trigonal LuTiTaO6 (P3, #143) by HSE06 -> net magnetization 0.00 μB per atom
orthorhombic ScGeH (Pnma, #62) by r²SCAN -> net magnetization 0.00 μB per atom
tetragonal CsAlMo2O8 (P-4, #81) by r²SCAN -> net magnetization 0.00 μB per atom
tetragonal SrBeSiO4 (I-4, #82) by r²SCAN -> net magnetization 0.00 μB per atom
trigonal TlHf2N3 (P-3m1, #164) by r2SCAN+rVV10 -> net magnetization 0.00 μB per atom
orthorhombic IrCuB (Fdd2, #43) by r²SCAN -> net magnetization 0.00 μB per atom
tetragonal BaCuCl (P4/nmm, #129) by r²SCAN -> net magnetization 0.00 μB per atom
monoclinic SbI3 (C2/m, #12) by r²SCAN -> net magnetization 0.00 μB per atom
tetragonal CsNaCo4As4 (P4/mmm, #123) by r²SCAN -> net magnetization 0.00 μB per atom
tetragonal ScHfN2 (I4_1/amd, #141) by PBEsol -> net magnetization 0.00 μB per atom
orthorhombic AuI (Cmme, #67) by r2SCAN+rVV10 -> net magnetization 0.00 μB per atom
Ca3N2 (Pbcn) by r²SCAN -> net magnetization 0.00 μB per atom